First-principles data

Crystal & Case & Functional & Remark & Result \\
\hline
the reaction Si(CH3)3* → Si(CH3)2* + CH3* on Pt(111) & - & rev-vdW-DF2 & not checked against measurements & reaction energy (each species adsorbed separately) -0.58 eV \\
monoclinic HfO$_{2}$ & carbon-tungsten pair ($\mathrm{C_{O}}$–$\mathrm{W_{Hf}}$), charge -1, spin 1/2, on the O site with 4 Hf at a mean 2.20 Å, about C1 symmetry, nucleus: Hf with 6 O at 2.04 to 2.27 Å and 1 C at 2.26 Å, 3.24 Å from the atom with the most spin & DD-PBE0 on HSE06 geometries & hardly checked against measurements for such a metal; the isotropic part lacks core polarization & isotropic ¹⁷⁷Hf hyperfine coupling a -13.0 MHz; axial ¹⁷⁷Hf hyperfine coupling b (A∥ = a + 2b) -1.06 MHz \\
α-cristobalite SiO$_{2}$(101) with 4.9 Q3 silanols (single Si-OH) per nm² & reaction O-Cu(dmap)* + H2O → O-Cu(OH)* + Hdmap (co-reactant's ligand exchange; following O-H* + Cu(dmap)2 → O-Cu(dmap)* + Hdmap; the grafted Cu is bonded to one O and one OH of the surface; dmap = 1-dimethylamino-2-propoxo), A = 1.63 nm² per surface cell & transition-state theory on r2SCAN+rVV10 & this method missed its lab check on barriers; the products lie above the transition state; the reference surface relaxed to a lower form & log10 of the rate of crossing the barrier in s⁻¹ (from the gas at 1 Torr, per free site, 100 °C) -1.1; log10 of the rate of crossing the barrier in s⁻¹ (from the gas at 1 Torr, per free site, 200 °C) -0.5; log10 of the rate of crossing the barrier in s⁻¹ (from the gas at 1 Torr, per free site, 300 °C) -0.1; log10 of the rate of crossing the barrier in s⁻¹ (from the gas at 1 Torr, per free site, 400 °C) 0.3; log10 of the rate constant of crossing the barrier in s⁻¹ (from the adsorbed state, 100 °C) 1.0; log10 of the rate constant of crossing the barrier in s⁻¹ (from the adsorbed state, 200 °C) 3.5 \\
a-Ga-Zn-O (cation ratio Ga:Zn = 5:1) & O atom (neighbours Ga at 1.87 Å (which has 4 O), Ga at 1.92 Å (4 O), Ga at 1.92 Å (4 O); 2.08 Å from the defect) at an O vacancy (charge +2; the missing O was bonded to 4 Ga; nearest metals Ga at 2.0 Å, Ga at 2.1 Å, Ga at 2.3 Å, Ga at 2.4 Å and Ga at 3.6 Å), broadening = 1 eV, energy calibrated to expt. ZnO peak & LAK with a full core hole on r2SCAN geometries & such values missed their lab check; a learned potential made the glass & onset of the O K-edge absorption (where the cross-section reaches 0.25 Mb) 532.99 eV; centroid of the O K-edge absorption (over 528 to 548 eV) 538.46 eV; peak energy of the O K-edge absorption (the only peak) 534.8 eV \\